binary-encounter-Bethe (BEB) theory on G0W0 levels//ωB97X-D3(BJ) gives gaseous GeMe3(SMe) (name: (methanethiolato)trimethylgermane) (remark: not checked against measurements) a total electron-impact ionization cross section at 10 eV of 0.313 Å², a total electron-impact ionization cross section at 12 eV of 1.36 Å², a total electron-impact ionization cross section at 15 eV of 3.64 Å², a total electron-impact ionization cross section at 20 eV of 8.69 Å², a total electron-impact ionization cross section at 30 eV of 15.5 Å² and a total electron-impact ionization cross section at 50 eV of 20.3 Å².
binary-encounter-Bethe (BEB) theory on G0W0 levels//ωB97X-D3(BJ) predicts that gaseous Ni(CO)4 (name: tetracarbonylnickel) (remark: not checked against measurements) has a total electron-impact ionization cross section at 10 eV of 0.261 Å², a total electron-impact ionization cross section at 12 eV of 0.736 Å², a total electron-impact ionization cross section at 15 eV of 1.38 Å², a total electron-impact ionization cross section at 20 eV of 3.68 Å², a total electron-impact ionization cross section at 30 eV of 8.32 Å² and a total electron-impact ionization cross section at 50 eV of 13.0 Å².